MnP-type FeP, +4.5% (001) biaxial strain
functional: r²SCAN
total magnetic moment per atom: 0.00 μB per atom